When the recoil ejection of Al from the surface of AlN(10-10) slab whose top Al atoms each carry one OH and whose top N atoms each carry one H (0.93 nm² slab at 0 K, Al launched at 24.74 eV along the outward normal from 3.09 Å below the top atom, 4 bonds to substrate N, single run) is calculated with r2SCAN molecular dynamics, the restoring force F acting on the recoiling Al atom at 33.95 fs is 3.44 eV/Å, the restoring force F acting on the recoiling Al atom at 40.93 fs is 2.04 eV/Å, the restoring force F acting on the recoiling Al atom at 48.95 fs is 2.81 eV/Å, the restoring force F acting on the recoiling Al atom at 57.21 fs is 3.03 eV/Å, the restoring force F acting on the recoiling Al atom at 68.11 fs is 2.40 eV/Å and the restoring force F acting on the recoiling Al atom at 81.44 fs is 0.93 eV/Å. When the recoil ejection of Al from the surface of bare Al2O3(0001) in the α phase (θ = 50° from the outward normal, φ random over open azimuths, highest atom Al with 3 Al-O surface bonds, ER = 24.06 eV, 1.37 nm² cell, T = 0 K, one trajectory) is calculated with r2SCAN molecular dynamics, the restoring force F acting on the recoiling Al atom at 57.26 fs is 1.18 eV/Å and the restoring force F acting on the recoiling Al atom at 70.93 fs is 0.47 eV/Å.